Ta2Nb3N5 (space group P-6m2), C substituting for N (next to 3 Nb and 3 Ta), 6.67% C / DFT (PBE) (remark: doubtful) / mean density of states in a window of roughly ±0.4 eV centred on E_F 0.181 states/eV per atom
ZrMoTe₄ (space group P2₁/m), neutral Va_Te (site 4 of 4), 24-atom cell / DFT (LDA) / mean density of states in a window of roughly ±0.4 eV centred on E_F 0.483 states/eV per atom